Computed values

* hydrogenated a-C containing 36 atom % H (C$_{96}$H$_{54}$ supercell), reaction C=C + HCl → C(Cl)-CH of one molecule with one C=C bond, at one 1.32 Å bond picked as typical, with the attacked C bonded to 3 C, and the double bond's other C to 1 H and 2 C at angles of 117° and 122° to the bond, at the transition state: r2SCAN+rVV10 (remark: the glass is a bond-switching model) Bader charge on the attacked C atom 0.07 e, Bader net atomic charge of the double bond's other C -0.12 e, AIM charge on the chlorine atom from the reactant molecule -0.69 e, Bader charge of the transferred hydrogen 0.20 e